Crystal, Space group, System, Method, Remark, Zero-phonon line for electron capture in charge state 0 [eV], Lattice relaxation energy for electron capture by the 0 charge state [eV], Average vibrational quantum for electron capture by a centre of charge 0 [meV], Lower bound to the Huang-Rhys S factor for electron capture at a centre in charge state 0, Classical nonradiative multiphonon (NMP) barrier for electron capture in charge state 0 [eV], Luminescence band maximum for radiative capture of an electron by the defect with charge 0 [eV]
ZnIn2Se2S2, P1, "Mg on In's site, site 1a at 0.5 0.49 0.0", r²SCAN+rVV10 with HSE06 band edges, further charges may be stable, 1.73, 0.48, 21, 22.3, 0.81, 1.25